{"formula": "NiCoB", "sg": "Ima2", "xc": "DFT (PBEsol)", "remark": "doubtful", "net magnetization [μ_B/atom]": 0.11}
{"formula": "Pt3Ru", "sg": "Imm2", "xc": "DFT (PBEsol)", "average distance from Pt to its 12 nearest neighbors [Å]": 2.749}
{"formula": "tetragonal lanthanum dicarbide(001)", "sg": "I4/mmm", "case": "thickness t = 9.8 Å", "xc": "DFT (PBEsol)", "electronic DOS in a window of about ±0.2 eV centered on the Fermi energy [states/eV per atom]": 0.385}
{"formula": "zinc-blende AlP", "sg": "F-43m", "case": "(110) surface, 9.7 Å film", "measured": "bulk AlP (zincblende, F-43m): band gap 2.52 eV (300 K, indirect)", "xc": "PBE0@PBE", "calculated band gap E_g [eV]": 2.35}
{"formula": "Ta2Si (ditantalum silicide)", "sg": "I4/mcm", "xc": "DFT (PBEsol)", "V/N [A^3/atom]": 15.8}
{"formula": "2H-aluminum nitride(10-10)", "case": "thickness t = 5.4 Å", "xc": "DFT (PBEsol)", "remark": "doubtful: it includes the strain energy of another functional's geometry", "surface formation energy [J m⁻²]": 2.15}
{"formula": "AlNb2C MAX phase", "case": "ε_biaxial = -0.75%, strain plane (0001) in the ordered-cell basis", "xc": "DFT (PBE)", "electronic DOS in a window of about ±0.4 eV centered on the Fermi energy [states/eV per atom]": 0.363}
{"formula": "Cu (copper)", "case": "slab cut parallel to the (001) plane, t ≈ 11 Å, outermost Cu atoms replaced with Ni", "xc": "DFT (PBEsol)", "⟨d_NN⟩ [Å]": 2.475, "separation of the outermost nuclei along the surface normal [Å]": 8.700, "d_NN between a substituted site and the rest of the film [Å]": 2.453}
{"formula": "C49 titanium disilicide(100)", "sg": "Cmcm", "case": "thickness t = 5.3 Å", "xc": "DFT (PBEsol)", "⟨d_NN⟩ [Å]": 2.502, "slab thickness between the outermost nuclei [Å]": 3.966, "shortest interatomic distance [Å]": 2.445}
{"formula": "In2SeS", "sg": "P3m1", "case": "two-dimensional crystal, N = 2 layers", "xc": "PBE+D4", "calculated band gap E_g [eV]": 1.26}
{"formula": "CoSi2", "case": "(110) film, about 8 Å thick", "xc": "DFT (PBEsol)", "electron work function [eV]": 5.04}
{"formula": "Ga7AlP2As6", "sg": "Cm", "xc": "GFN1-xTB (tight binding)", "V/N [A^3/atom]": 23.3}
{"formula": "pyrite-type silicon diarsenide", "xc": "PBE+D3(BJ)", "electronic DOS in a window of about ±0.4 eV centered on the Fermi energy [states/eV per atom]": 0.202}
{"formula": "Mo2TaTiSi8", "sg": "C222", "case": "Ga_Si center (next to 3 Mo, 5 Si, 1 Ta and 1 Ti), doped with 12.5% gallium", "xc": "LAK", "electronic DOS in a window of about ±0.4 eV centered on the Fermi energy [states/eV per atom]": 0.321}
{"formula": "CrVB4", "sg": "Immm", "xc": "MACE-MPA-0 (machine-learned potential)", "S-wave velocity of the polycrystalline material [km/s]": 6.425, "Debye temperature Θ_D from the average sound velocity [K]": 1071}
{"formula": "MoWTe2Se2", "case": "two-dimensional crystal", "xc": "WC", "electron work function [eV]": 4.65}
{"formula": "Si3C", "sg": "Fmm2", "xc": "DFT (LDA)", "crystallographic density D_x [g/cc]": 2.651, "⟨d_NN⟩ [Å]": 1.912, "unit cell dimension a [Å]": 3.245, "lattice parameter b [Å]": 8.907, "unit-cell edge length c [Å]": 8.344, "average distance from Si to its 4 nearest neighbors [Å]": 2.185}
{"formula": "ε-titanium monoxide(10-10)", "case": "thickness t = 7.1 Å", "xc": "DFT (PBE)", "electronic DOS in a window of about ±0.2 eV centered on the Fermi energy [states/eV per atom]": 0.699}
{"formula": "Zr2SiGe", "sg": "Pmn21", "case": "(010) surface, 21.0 Å film", "xc": "SevenNet-0 (machine-learned potential)", "surface formation energy [J m⁻²]": 1.84}
{"formula": "InAl4P3As2", "sg": "Imm2", "case": "(100) surface, 4.0 Å film", "xc": "DFT (PBEsol)", "VBM depth below vacuum [eV]": 5.56}
{"formula": "chalcopyrite zinc germanium phosphide(110)", "sg": "I-42d", "case": "thickness t = 7.8 Å", "measured": "bulk ZnGeP2 (I-42d): band gap 2.2 eV", "xc": "DFT (LDA)", "calculated band gap E_g [eV]": 0.62}
{"formula": "NiPd", "sg": "Pmmn", "xc": "DFT (PBE)", "net magnetization [μ_B/atom]": 0.53}
{"formula": "Mg2SSe", "sg": "R3m", "case": "(11-20) surface, 6.2 Å film", "xc": "DFT (PBE)", "calculated lowest direct band-gap energy E_dir [eV]": 2.737}
{"formula": "cubic strontium disilicide", "case": "As_Si center, substituted fraction x = 1/16", "xc": "DFT (r2SCAN)", "ΔE_sub [eV]": -0.21}
{"formula": "In2Te5 (diindium pentatelluride)", "sg": "Cmc2_1", "case": "two-dimensional crystal, N = 2 layers", "xc": "PBE+D3", "electron affinity (EA) [eV]": 4.06}
{"formula": "PdSi", "sg": "P213", "case": "(001) surface, 9.8 Å film", "xc": "DFT (PBEsol)", "electronic DOS in a window of about ±0.2 eV centered on the Fermi energy [states/eV per atom]": 0.379}
{"formula": "AuAgK4P2", "sg": "C2/m", "xc": "PBE+D3(BJ)", "average electron effective mass [m₀]": 0.30}
{"formula": "In2AsSb", "sg": "P4mm", "case": "Te_As center (site 1 of 4), substituted fraction x = 1/8", "xc": "DFT (PBE)", "electronic DOS in a window of about ±0.4 eV centered on the Fermi energy [states/eV per atom]": 0.462}
{"formula": "MoW2ReTe8", "sg": "Pm", "xc": "DFT (LDA)", "calculated band gap E_g [eV]": 0.00}
{"formula": "Sn2CuAg5", "sg": "P2_1/m", "xc": "DFT (PBEsol)", "unit cell dimension a [Å]": 5.938, "lattice parameter b [Å]": 4.661, "unit-cell edge length c [Å]": 10.10, "angle β between the conventional lattice vectors a and c [deg]": 90.52}
{"formula": "AlGaAsSb", "sg": "Pmm2", "xc": "DFT (PBE)", "bulk elastic modulus [GPa]": 54}
{"formula": "MgPb2S2Se", "sg": "C2/m", "case": "neutral Mg vacancy, 30-atom cell", "xc": "DFT (PBEsol)", "calculated max. energy gap near E_F [eV]": 0.680, "calculated occupied-unoccupied gap [eV]": 0.000}